IrSi (space group Pnma, orthorhombic), missing Si atom; DFT-r2SCAN (remark: not checked against measurements; the perfect crystal would probably distort at 0 K; a lower path may exist; the crystal distorts easily, so it may depend on the cell; an unusually small prefactor, for which the harmonic approximation is untested); effective attempt frequency from the Vineyard formula, c direction: 0.087 THz
adsorbed Al atom on the mixed Al/Au termination of P21/m AuAl(10$\bar{1}$), ideally cut slab, termination of lowest surface energy, bulk cell with β = 92°; DFT-r2SCAN (remark: not checked against measurements; may depend on the cell's size; this ideal face wouldn't be stable in equilibrium); Vineyard hopping prefactor ν, [010] direction: 2.6 THz; magnitude of the imaginary mode frequency at the saddle point for the hop along [010]: 1.4 THz